First-principles data

When CaSn3O(PO4)3 (#11) is calculated with DFT-r2SCAN, the ω_p is 1.10 eV, the root-mean-square Fermi velocity is 3.87 ×10⁵ m/s, the product of electrical resistivity ρ and carrier mean free path λ is 164 ×10⁻¹⁶ Ω m², the lowest plasma frequency ω_p is 0.12 eV, the max. plasma freq. is 1.89 eV and the ρ_0λ along the best axis is 57.0 ×10⁻¹⁶ Ω m². We ran r2SCAN+U on NaNi(CO3)2 (#148) and found that its ω_p is 1.57 eV, its root-mean-square Fermi velocity is 2.40 ×10⁵ m/s, its product of electrical resistivity ρ and carrier mean free path λ is 47.7 ×10⁻¹⁶ Ω m², its lowest plasma frequency ω_p is 0.12 eV, its max. plasma freq. is 1.92 eV and its ρ_0λ along the best axis is 31.8 ×10⁻¹⁶ Ω m².